Calculated properties

Q: What does transition-state theory on r²SCAN+rVV10 (no better than guessing on published processes) give for the initial uptake of MoCl5 after the inhibitor ethanol (100 Pa; a layer with a one-molecule gap in each cell wherever it stays) on pristine Mo(110) against a β-Si3N4(0001) surface carrying 6.0 OH and 6.0 NH groups per nm² (precursor gas at 10 Pa) (remark: this method missed its lab check on sticking probabilities; first steps on ideal surfaces, not a film's selectivity; the slab has a lower form; this approach missed its lab check on selectivity; uptake on Mo(110) is rough; uptake on hydroxylated Si3N4 may be too high)?
A: The orders of magnitude in uptake-rate ratio, Mo(110) over hydroxylated Si3N4, at 400 °C is 4.8 and the orders of magnitude in uptake-rate ratio, Mo(110) over hydroxylated Si3N4, at 550 °C is 4.7.